DFT results

According to HSE03, a (110) slab of magnesium plumbide (t ≈ 10 Å, outermost Pb atoms replaced with Cd) has a calculated band gap of 0.00 eV.